At the PET-OMat-S (machine-learned potential) level, TaWAl<sub>10</sub> [P312, No. 149] shows a second-order elastic constant C<sub>44</sub> of 104.2 GPa, a Poisson's ratio (Voigt–Reuss–Hill average) of 0.183, a polycrystalline longitudinal elastic wave velocity v<sub>l</sub> of 6.467 km s⁻¹, a shear sound speed (polycrystalline) of 4.027 km s⁻¹ and a Debye temperature Θ<sub>D</sub> from the average sound velocity of 526.1 K.

According to PET-OMat-S (machine-learned potential), GaBSb<sub>2</sub> [R3m, No. 160] has a second-order elastic constant C<sub>44</sub> of 30.75 GPa, a Poisson's ratio (Voigt–Reuss–Hill average) of 0.261, a calculated Vickers hardness (empirical relation) of 5.296 GPa, a polycrystalline longitudinal elastic wave velocity v<sub>l</sub> of 4.382 km s⁻¹, a shear sound speed (polycrystalline) of 2.491 km s⁻¹ and a Debye temperature Θ<sub>D</sub> from the average sound velocity of 286.6 K.

According to EAM (force field), Al [P6/mmm] has a second-order elastic constant C<sub>44</sub> of 5.60 GPa, a Poisson's ratio (Voigt–Reuss–Hill average) of 0.414, a polycrystalline longitudinal elastic wave velocity v<sub>l</sub> of 6.249 km s⁻¹, a shear sound speed (polycrystalline) of 2.394 km s⁻¹ and a Debye temperature Θ<sub>D</sub> from the average sound velocity of 309.3 K. As measured, Al (Fm-3m) has a Poisson's ratio of 0.355 (polycrystal, rolled), a longitudinal speed of sound of 6260 m/s (from measured elastic properties), a transverse speed of sound of 3.12 km/s (298 K, isotropic medium value) and a Debye temperature of 428 K (referred to 0 K).

According to PBEsol, MgCdC<sub>2</sub>N<sub>4</sub> [R-3m, No. 166] (lattice parameters set to MgZnC<sub>2</sub>N<sub>4</sub> values) has a second-order elastic constant C<sub>44</sub> of -35.93 GPa.

According to PET-OMat-S (machine-learned potential), AgMnZnAsTe4 [I-4] has a second-order elastic constant C<sub>44</sub> of 3.54 GPa, a Poisson's ratio (Voigt–Reuss–Hill average) of 0.418, a polycrystalline longitudinal elastic wave velocity v<sub>l</sub> of 3.009 km s⁻¹, a shear sound speed (polycrystalline) of 1.129 km s⁻¹ and a Debye temperature Θ<sub>D</sub> from the average sound velocity of 119.8 K.

According to PET-OMat-S (machine-learned potential), MnFeIr<sub>2</sub>Co<sub>2</sub>In<sub>2</sub> [P-4m2, No. 115] has a second-order elastic constant C<sub>44</sub> of 83.33 GPa, a Poisson's ratio (Voigt–Reuss–Hill average) of 0.362, a polycrystalline longitudinal elastic wave velocity v<sub>l</sub> of 4.379 km s⁻¹, a shear sound speed (polycrystalline) of 2.035 km s⁻¹ and a Debye temperature Θ<sub>D</sub> from the average sound velocity of 278.4 K.

According to MACE-MPA-0 (machine-learned potential), HgCd<sub>2</sub>S<sub>2</sub>Se [P3m1, No. 156] has a second-order elastic constant C<sub>44</sub> of 11.25 GPa, a Poisson's ratio (Voigt–Reuss–Hill average) of 0.371, a polycrystalline longitudinal elastic wave velocity v<sub>l</sub> of 3.335 km s⁻¹, a shear sound speed (polycrystalline) of 1.508 km s⁻¹ and a Debye temperature Θ<sub>D</sub> from the average sound velocity of 167.1 K.

At the PET-OMat-S (machine-learned potential) level, BeNi<sub>2</sub>Si [P4/mmm, No. 123] shows a second-order elastic constant C<sub>44</sub> of 115.5 GPa and a Poisson's ratio (Voigt–Reuss–Hill average) of 0.368.

At the PET-OMat-S (machine-learned potential) level, Sc<sub>2</sub>PAs [P6<sub>3</sub>/mmc, No. 194] shows a second-order elastic constant C<sub>44</sub> of 69.51 GPa, a Poisson's ratio (Voigt–Reuss–Hill average) of 0.242, a polycrystalline longitudinal elastic wave velocity v<sub>l</sub> of 6.348 km s⁻¹, a shear sound speed (polycrystalline) of 3.703 km s⁻¹ and a Debye temperature Θ<sub>D</sub> from the average sound velocity of 450.2 K.

According to r²SCAN, WO<sub>3</sub> [R-3c, No. 167] has a second-order elastic constant C<sub>44</sub> of 56.66 GPa, a Poisson's ratio (Voigt–Reuss–Hill average) of 0.033, a polycrystalline longitudinal elastic wave velocity v<sub>l</sub> of 4.473 km s⁻¹, a shear sound speed (polycrystalline) of 3.109 km s⁻¹ and a Debye temperature Θ<sub>D</sub> from the average sound velocity of 426.3 K. When WO3 (phase not stated) is measured, the Debye temperature is 380 K (1 to 55 K, calorimetric, heat capacity).

According to r²SCAN, HfCdMg2 [P4/mmm] (on the lattice of TiCdMg2) has a second-order elastic constant C<sub>44</sub> of 67.40 GPa.

According to PET-OMat-S (machine-learned potential), Gd<sub>4</sub>Fe<sub>3</sub>ReSi<sub>4</sub> [I-42m, No. 121] has a second-order elastic constant C<sub>44</sub> of 34.52 GPa, a Poisson's ratio (Voigt–Reuss–Hill average) of 0.252, a polycrystalline longitudinal elastic wave velocity v<sub>l</sub> of 3.749 km s⁻¹, a shear sound speed (polycrystalline) of 2.158 km s⁻¹ and a Debye temperature Θ<sub>D</sub> from the average sound velocity of 267.7 K.